Calculated properties

| compound | theory | carbon-hydrogen distance in the activated complex (bond being broken) [Å] | rigid-slab imaginary frequency at the first-order saddle point, given as a positive number [cm^-1] | q_ads(TS), net Bader charge [e] | ZPE correction to the forward barrier [eV] |
|---|---|---|---|---|---|
| CHCHCHC* → CCHCHC* + H* on Ru(0001) | rev-vdW-DF2 | 1.60 | 815 | -0.97 | -0.12 |